compound & space group & system & theory & remark & result \\
\hline
HgCdSe2 & Cm & - & r2SCAN + SOC & The undoped crystal's own electrons and holes change the coefficient by 10 μV/K or more up to 10¹⁹ per cm³ at 300 K, up to 10¹⁹ at 600 K and up to 10²⁰ at 900 K, and the second set's often at heavier doping and lower temperature too. Those values, of which some even have their sign reversed, hang on the gap, and on giving electrons and holes the same relaxation time. r2SCAN usually makes a gap too narrow. HSE06 gives these bands a gap of 0.54 eV & undoped conductivity over relaxation time (300 K) 0.17 ×10¹⁸ per Ω m s; undoped conductivity over relaxation time (600 K) 0.79 ×10¹⁸ per Ω m s; undoped conductivity over relaxation time (900 K) 1.7 ×10¹⁸ per Ω m s \\
orthorhombic ScYBa₂O₅ & #36 & - & r²SCAN & - & static dielectric constant 19 \\
monoclinic NiSO₄·H₂O & #15 & - & r2SCAN+U and HSE06 & - & electronic permittivity 2.72; ionic permittivity 3.22; refractive index 1.65; birefringence 0.078; reflectance below the gap 0.060; electronic polarisability 7.48 Å³ per formula unit \\
tetragonal Bi₂LaO₄I & #123 & - & r²SCAN & - & rms displacement at 298 K (I, c) 0.132 Å; rms displacement at 298 K (I, perpendicular to c) 0.118 Å \\
cubic perovskite NbBaO₃ & #221 & - & r²SCAN & - & resistivity at 300 K 10 μΩ cm \\
tetragonal In₂S₃ & #109 & electrons as charge carriers & r2SCAN + SOC & - & highest power factor over relaxation time (300 K) 2.2 ×10¹⁰ W/(m K² s); highest power factor over relaxation time (600 K) 6.0 ×10¹⁰ W/(m K² s); highest power factor over relaxation time (900 K) 10 ×10¹⁰ W/(m K² s) \\
rhombohedral Eu₂PBr & #166 & - & r2SCAN+rVV10 & - & nearest neighbours (Eu–P) 2.91 Å; nearest neighbours (Eu–Br) 3.20 Å \\
Ruddlesden-Popper Ru₂Ca₃O₇ & - & - & r²SCAN & In frozen waves, with the same functional and other k-points, the mode nearest to the one at 399i cm⁻¹ lies at 101, so that frequency is doubtful & percent change of axes for 1 percent of volume (a) 0.30; percent change of axes for 1 percent of volume (b) 0.39; percent change of axes for 1 percent of volume (c) 0.31 \\